Simulation summary

r2SCAN+rVV10 run on As2Se3 (C2/m), vanadium (V, which isn't a vacancy) on As's site, on the 4i site with 6 Se neighbours at a mean 2.68 Å finished: unpaired electron number in the q = +1 state = 1, unpaired electron number in the q = 0 state = 2, unpaired electron number in the q = -1 state = 3, unpaired electron number in the q = -2 state = 2, unpaired electron number in the q = -3 state = 3, μ_V in the PAW sphere at defect charge state q = +1 = 1.63 μ_B